Simulation summary

With DFT-LDA, we obtain for wurtzite-type GaN with calcium substituted on 12.5% and hafnium on 12.5% of the cation sites (0 GPa, one Ga₃₆Ca₆Hf₆N₄₈ quasirandom supercell, spatially uniform +P to −P switching through P6_3/mmc) (remark: not checked against measurements) a switching barrier Eb of 262.5 meV per formula unit, an energy offset of the reversed-polarization state from the starting state, without dopant migration of -3.4 meV per formula unit and a spontaneous polarization Ps (half the switched charge along c) of 120.7 μC cm⁻².
With DFT-LDA, we obtain for wurtzite Al0.67Sc0.33N with Ti on 4.17% of the cation sites and C on 4.17% of the anion sites (stress-free, one quasi-random Al30Sc16Ti2C2N46 cell, uniform polarization reversal through the layered hexagonal structure) (remark: not checked against measurements) a switching barrier Eb of 35.8 meV per formula unit, an energy offset of the reversed-polarization state from the starting state, without dopant migration of 8.6 meV per formula unit and a spontaneous polarization Ps (half the switched charge along c) of 101.6 μC cm⁻².
With r2SCAN meta-GGA, we obtain for polar orthorhombic HfO₂ (space group Pca2_1) with 6.25% of the cations replaced by Sc and 6.25% by Ta (unstressed, one Hf₂₈Sc₂Ta₂O₆₄ SQS, uniform polarization inversion, SA-type oxygen displacement across the cation planes, Pbcm structure on the path) (remark: not checked against measurements) a switching barrier Eb of 173.8 meV per formula unit, an energy offset of the reversed-polarization state from the starting state, without dopant migration of 0.7 meV per formula unit and a spontaneous polarization Ps (half the switched charge along c) of 69.6 μC cm⁻².
Calculations on polar orthorhombic (Pca21) HfO2 with Ce on 6.25% of the cation sites ((001) film at -3% biaxial strain, one quasi-random Hf30Ce2O64 cell, uniform polarization reversal with oxygen crossing the cation planes, through Pbcm) with r2SCAN meta-GGA (remark: not checked against measurements) yield a switching barrier Eb of 128.6 meV per formula unit, an energy offset of the reversed-polarization state from the starting state, without dopant migration of -0.1 meV per formula unit and a spontaneous polarization Ps (half the switched charge along c) of 68.9 μC cm⁻².